Computed values

Compound  Space group  Method  Result
HgUBr6  No. 2  r2SCAN+U  field gradient Vzz (Hg) -31.1 ×10²¹ V/m²; field gradient's asymmetry (Hg) 0.13; quadrupole coupling size (Hg) 291 MHz; highest NQR line (Hg) 146 MHz
Rb2KHg2F7  No. 139  r2SCAN  field gradient Vzz (Hg) -6.97 ×10²¹ V/m²; field gradient's asymmetry (Hg) 0.00; quadrupole coupling size (Hg) 65.2 MHz; highest NQR line (Hg) 32.6 MHz
Pt2ZnIn2  No. 71  r2SCAN  field gradient Vzz (Pt) -20.2 ×10²¹ V/m²; field gradient's asymmetry (Pt) 0.16
ScRhIrGa  No. 47  r2SCAN  field gradient Vzz (Ir) 16.2 ×10²¹ V/m²; field gradient's asymmetry (Ir) 0.79; quadrupole coupling size (Ir) 319 MHz; highest NQR line (Ir) 175 MHz
YZrAu4Zn2  No. 123  r2SCAN  field gradient Vzz (Au) -2.80 ×10²¹ V/m²; field gradient's asymmetry (Au) 0.52; quadrupole coupling size (Au) 37.1 MHz; highest NQR line (Au) 19.4 MHz
Ho2HgO4  No. 12  r2SCAN  field gradient Vzz (Hg) -63.9 ×10²¹ V/m²; field gradient's asymmetry (Hg) 0.17; quadrupole coupling size (Hg) 598 MHz; highest NQR line (Hg) 300 MHz
ScAuIn2  P4/mmm  r2SCAN  field gradient Vzz (Au) 5.88 ×10²¹ V/m²; field gradient's asymmetry (Au) 0.00
La3NiIr2Zn3  No. 189  r2SCAN  field gradient Vzz (Ir) 18.2 ×10²¹ V/m²; field gradient's asymmetry (Ir) 0.00; quadrupole coupling size (Ir) 359 MHz; highest NQR line (Ir) 179 MHz